First-principles data

- Sn3Ge5 in Pm, under biaxial strain of +0.5% in the (001) plane: RPBE electronic DOS in a window of about ±0.2 eV centered on the Fermi energy 0.140 states/eV per atom, strain energy E_s 0.410 meV/atom, mean in-plane normal stress in the tension-positive convention 0.447 GPa
- PdPtTe2 in P-3m1: PET-OMAD-S (machine-learned potential) mean atomic volume 21 Å³/atom
- HfTi2N3 in P-3m1: r2SCAN meta-GGA lattice constant a 3.080 Å, unit-cell edge length c 14.95 Å, density 8.550 g cm⁻³, average distance from each atom to its closest neighbor 2.161 Å
- Ba2OI2 in Ibam, -2.25% biaxial strain in the (001) plane: DFT (PBE) maximum first-shell bond length around barium 2.539 Å, ε_⊥ (normal to the (001) plane) 1.222 %